DFT-r2SCAN gives AuGaS2 (Cc) (remark: signs depend on the cell's orientation) a piezoelectric strain coefficient (d11) of -5.0 pC/N, a piezoelectric strain coefficient (d12) of -6.2 pC/N, a piezoelectric strain coefficient (d13) of 5.4 pC/N, a piezoelectric strain coefficient (d15) of -3.0 pC/N, a piezoelectric strain coefficient (d24) of 1.6 pC/N and a piezoelectric strain coefficient (d26) of -7.3 pC/N.